Computed values

Ge, bismuth–vacancy pair, overall spin moment 2 μB when the defect charge is -1, 1 μB when it is -2 / DD-r2SCAN (remark: the spin is unsure; depends on the cell's size) / E(−/2−) - E_VBM 0.35 eV / E_CBM - E(−/2−) 0.35 eV
4H-SiC, interstitial hydrogen atom complexed with aluminum at the silicon position, minimum-energy configuration at every charge state / DD-r2SCAN (remark: the pair may not be bound; not checked against measurements) / E(0/2−) - E_VBM 2.70 eV / pressure coefficient of the (0/-2) transition level relative to the valence band maximum 1 meV/GPa / pressure derivative of the (0/-2) level depth below the conduction-band minimum 2 meV/GPa
Y adsorbed on free-standing single-layer 2H-MoSe2 / dielectric-dependent range-separated hybrid r2SCAN (remark: such values missed their lab check) / E(2+/+) - E_VBM 0.56 eV / E_CBM - E(2+/+) 1.88 eV / CTL (+2/+1) w.r.t. vacuum -5.43 eV
In substituting for W in free-standing monolayer 2H-WS2 / dielectric-dependent range-separated hybrid r2SCAN (remark: such values missed their lab check) / E(+/0) - E_VBM 0.48 eV / E_CBM - E(+/0) 2.45 eV / CTL (+1/0) w.r.t. vacuum -5.95 eV / E(0/−) - E_VBM 1.64 eV / E_CBM - E(0/−) 1.29 eV / CTL (0/-1) w.r.t. vacuum -4.80 eV
monoclinic HfO2 in P21/c, No. 14, interstitial hydrogen atom complexed with scandium at the hafnium position, overall spin moment 1 μB when the defect charge is +1, 0 μB when it is 0 / DD-r2SCAN (remark: the host itself traps this carrier about as well) / E(+/0) - E_VBM 0.83 eV / E_CBM - E(+/0) 5.75 eV
monoclinic ZrO2 in P21/c, vacancy of O next to a vacancy of O, in its lowest form at each charge / DD-r2SCAN (remark: its two charges lie on unlike sites or axes; not checked against measurements) / E(+/0) - E_VBM 4.55 eV / pressure coefficient of the (+1/0) transition level relative to the valence band maximum 10 meV/GPa / pressure derivative of the (+1/0) level depth below the conduction-band minimum -8 meV/GPa
substitutional S on the Sn site in a freestanding puckered SnS monolayer / hybrid DFT (HSE06) (remark: the same atoms are lower as another defect; one charge is never the lowest in HSE06 (negative U); an unsure charge correction; such values missed their lab check) / E(−/2−) - E_VBM 1.03 eV / E_CBM - E(−/2−) 1.20 eV / CTL (-1/-2) w.r.t. vacuum -4.18 eV
Y substituting for S in free-standing monolayer 2H-MoS2 / rev-vdW-DF2 (remark: such values missed their lab check) / E(+/0) - E_VBM 0.33 eV / E_CBM - E(+/0) 1.40 eV / CTL (+1/0) w.r.t. vacuum -5.83 eV / E(0/−) - E_VBM 1.39 eV / E_CBM - E(0/−) 0.34 eV / CTL (0/-1) w.r.t. vacuum -4.77 eV
α-Al2O3 in R-3c, No. 167, oxygen vacancy complexed with fluorine at the oxygen position, minimum-energy configuration at every charge state / DFT (r2SCAN) (remark: not checked against measurements) / E(0/−) - E_VBM 6.39 eV / pressure coefficient of the (0/-1) transition level relative to the valence band maximum 29 meV/GPa / pressure derivative of the (0/-1) level depth below the conduction-band minimum 21 meV/GPa
cubic SrTiO3 in Pm-3m, S on O's site / DD-RSH-CAM / E(4+/0) - E_VBM 2.12 eV / E_CBM - E(4+/0) 2.15 eV
freestanding 1T-HfS2 monolayer with one F adatom / r2SCAN+rVV10 (remark: depends on the cell's size; the same atoms are lower as another defect; one charge is never the lowest in HSE06 (negative U); such values missed their lab check) / E(+/0) - E_VBM -0.16 eV / E_CBM - E(+/0) 1.78 eV / CTL (+1/0) w.r.t. vacuum -6.86 eV
α-quartz SiO2, interstitial hydrogen atom complexed with boron at the silicon position, minimum-energy configuration at every charge state / hybrid DFT (HSE06) (remark: not checked against measurements) / E(+/0) - E_VBM 0.07 eV / pressure coefficient of the (+1/0) transition level relative to the valence band maximum 60 meV/GPa / pressure derivative of the (+1/0) level depth below the conduction-band minimum 45 meV/GPa
beta-Si3N4, interstitial hydrogen atom, N↑ − N↓ equivalent to 1 μB at q = 0 and 0 μB at q = -1, higher-lying local minimum at q = -1 / DFT (r2SCAN) (remark: one charge is never the lowest (negative U); this method missed its lab check) / E(0/−) - E_VBM 2.24 eV / E_CBM - E(0/−) 2.75 eV
alpha-AlF3, tungsten at the aluminum position / r2SCAN with HSE06 band edges (remark: spin-orbit coupling matters here, and is left out; less sure for a partly filled d or f shell; an unsure finite-size correction; a charge may not be stable; the host's gap may be too narrow) / E(−/2−) - E_VBM 9.95 eV / E_CBM - E(−/2−) 0.57 eV
wurtzite AlN in P63mc, Ir on Al's site / DD-RSH-CAM (remark: spin-orbit coupling matters here, and is left out; less sure for a partly filled d or f shell) / E(2+/+) - E_VBM 2.04 eV / E_CBM - E(2+/+) 4.36 eV / E(+/0) - E_VBM 2.73 eV / E_CBM - E(+/0) 3.67 eV / E(0/−) - E_VBM 3.60 eV / E_CBM - E(0/−) 2.80 eV
HfZrO4 in P21, W on Zr's site, an ordered alloy / r2SCAN with HSE06 band edges (remark: spin-orbit coupling matters here, and is left out; less sure for a partly filled d or f shell; the host's gap may be too narrow) / E(2−/3−) - E_VBM 4.86 eV / E_CBM - E(2−/3−) 0.85 eV
AlSb, interstitial arsenic atom / DD-RSH-CAM (remark: a lower state may be missing; spin-orbit coupling matters here, and is left out; a charge may not be stable; this method missed its lab check) / E(+/0) - E_VBM 0.63 eV / E_CBM - E(+/0) 1.16 eV / E(0/−) - E_VBM 0.73 eV / E_CBM - E(0/−) 1.07 eV
GaP, interstitial chlorine atom / r2SCAN with HSE06 band edges (remark: a lower state may be missing) / E(+/−) - E_VBM 1.62 eV / E_CBM - E(+/−) 0.64 eV
sinoite (Si2ON2), bismuth at the silicon position / DD-RSH-CAM (remark: spin-orbit coupling matters here, and is left out; a charge may not be stable; an unsure finite-size correction; the carriers may be the host's own; the host's gap may be too wide; this method missed its lab check) / E(4−/5−) - E_VBM 7.89 eV / E_CBM - E(4−/5−) 0.22 eV
wurtzite GaN in P63mc, Cu on Ga's site, in its lowest form at each charge / DD-r2SCAN (remark: not checked against measurements) / E(+/0) - E_VBM 0.56 eV / pressure coefficient of the (+1/0) transition level relative to the valence band maximum -3 meV/GPa / pressure derivative of the (+1/0) level depth below the conduction-band minimum 40 meV/GPa
GaAs, interstitial nickel atom / G0W0@r2SCAN + r2SCAN relaxation energies (remark: a lower state may be missing; spin-orbit coupling matters here, and is left out; less sure for a partly filled d or f shell; not converged with the cell's size; not checked against measurements) / E(+/0) - E_VBM 0.42 eV
zircon-type ZrSiO4, arsenic at the zirconium position / hybrid DFT (HSE06) (remark: the host's gap may be too narrow; this method missed its lab check) / E(+/−) - E_VBM 1.84 eV / E_CBM - E(+/−) 4.60 eV
rutile GeO2 in P42/mnm, Mo on Ge's site, in its lowest form at each charge / DD-r2SCAN (remark: not checked against measurements) / E(2+/+) - E_VBM 1.09 eV / pressure coefficient of the (+2/+1) transition level relative to the valence band maximum -8 meV/GPa / pressure derivative of the (+2/+1) level depth below the conduction-band minimum 60 meV/GPa
α-Ga2O3 in R-3c, Y on Ga's site / hybrid DFT (HSE06) (remark: the carriers may be the host's own; a charge may not be stable; the host's gap may be too narrow) / E(2+/0) - E_VBM 0.40 eV / E_CBM - E(2+/0) 4.23 eV
Pt on Se's site in free-standing monolayer 1T-PtSe2 / hybrid DFT (HSE06) (remark: such values missed their lab check) / E(0/−) - E_VBM 2.20 eV / E_CBM - E(0/−) -0.22 eV / CTL (0/-1) w.r.t. vacuum -3.93 eV
CaF2 in Fm-3m, interstitial Ta / DD-RSH-CAM (remark: a lower state may be missing; spin-orbit coupling matters here, and is left out; less sure for a partly filled d or f shell; the host's gap may be too wide; this method missed its lab check) / E(4+/3+) - E_VBM 6.75 eV / E_CBM - E(4+/3+) 6.59 eV / E(3+/2+) - E_VBM 9.10 eV / E_CBM - E(3+/2+) 4.24 eV / E(2+/+) - E_VBM 10.11 eV / E_CBM - E(2+/+) 3.23 eV
S_O in free-standing monolayer SnO / hybrid DFT (HSE06) (remark: such values missed their lab check) / E(0/−) - E_VBM 3.20 eV / E_CBM - E(0/−) 0.79 eV / CTL (0/-1) w.r.t. vacuum -2.90 eV
BN in F-43m, interstitial Ni / r2SCAN with HSE06 band edges (remark: a lower state may be missing; less sure for a partly filled d or f shell; a charge may not be stable; the host's gap may be too narrow) / E(0/2−) - E_VBM 5.64 eV / E_CBM - E(0/2−) 0.15 eV
tetragonal TiBaO3 in P4mm, No. 99, zirconium at the barium position / DD-RSH-CAM (remark: the perfect host is probably unstable at 0 K; less sure for a partly filled d or f shell) / E(2+/+) - E_VBM 3.58 eV / E_CBM - E(2+/+) 0.78 eV
Sn_Si in free-standing monolayer WSi2N4 / dielectric-dependent range-separated hybrid r2SCAN (remark: an unsure charge correction; such values missed their lab check) / E(−/2−) - E_VBM 2.01 eV / E_CBM - E(−/2−) 1.25 eV / CTL (-1/-2) w.r.t. vacuum -3.78 eV
Zr substituting for Mo in free-standing monolayer 2H-MoTe2 / hybrid DFT (HSE06) (remark: such values missed their lab check) / E(0/−) - E_VBM 0.60 eV / E_CBM - E(0/−) 0.97 eV / CTL (0/-1) w.r.t. vacuum -4.61 eV / E(−/2−) - E_VBM 1.26 eV / E_CBM - E(−/2−) 0.31 eV / CTL (-1/-2) w.r.t. vacuum -3.95 eV
F on Te's site in free-standing monolayer 2H-WTe2 / r2SCAN+rVV10 + spin-orbit coupling (remark: such values missed their lab check) / E(−/2−) - E_VBM 1.47 eV / E_CBM - E(−/2−) -0.62 eV / CTL (-1/-2) w.r.t. vacuum -3.12 eV